Computed values

- disilicon carbide (Si$_2$C) in I$\bar{4}$m2, neutral missing silicon atom (V$_\text{Si}$) (next to 2 C), silicon-rich, 54 atoms/cell: DFT (LDA) (remark: doubtful: it includes the strain energy of another functional's geometry) formation energy 0.45 eV
- YSc3Cu4 in P4/mmm, neutral Sc vacancy (site 2 of 3), 32-atom cell, from the pure elements: PET-MAD-S 1.6 (machine-learned potential) formation energy 1.88 eV
- HfPdCu in P4/nmm: BEEF-vdW N(E) within ~0.4 eV of E$_F$ 0.358 states/eV per atom
- Sr$_2$RhZn in R3m: MACE-MPA-0 (machine-learned potential) E$_{form}$ -0.37 eV per atom
- zinc tungstate (ZnWO$_4$) in P2$_1$/c: DFT-HSE06 (remark: doubtful: the cells may differ in a second way, such as a distortion that only some of them made, so their differences needn't come from the stated change) calculated band gap E$_g$ 2.17 eV
- YRu2Zn2C in P4/mmm: MACE-MPA-0 (machine-learned potential) single-crystal elastic constant C44 55.95 GPa, ν$_H$ 0.315
- Mg$_2$AgAlSe$_4$ in I$\bar{4}$2m, (100) facet, 8.9 Å thick film: MACE-MPA-0 (machine-learned potential) surface energy σ 0.73 J/m2
- In$_5$Al$_2$N$_3$As$_4$ in R3m, phosphorus at the arsenic position (P$_\text{As}$) (site 4 of 4), x_P = 25%: DFT-r2SCAN lattice constant a 3.862 Å, unit cell dimension c 66.94 Å, avg. dopant–NN distance (4 neighbors) 2.438 Å, relative change in volume per atom -1.589 %
- Ni$_5$AsTe$_2$ in I4/mmm, free-standing 2D crystal, 1L nanosheet: optB88-vdW calculated band gap E$_g$ 0.00 eV
- ordered Rb$_{0.8}$K$_{0.2}$I in Immm, neutral interstitial hydrogen (H$_\text{i}$), 30-atom supercell: WC total magnetic moment per cell 1 μB, largest on-site spin moment 0.661 μB
- VSiSb in P4/nmm: DFT-r2SCAN lattice constant a 3.542 Å, unit cell dimension c 7.806 Å
- TiMoSn in I4/mmm, (110) facet, 6.7 Å thick film: DFT-HSE06 calculated band gap E$_g$ 0.00 eV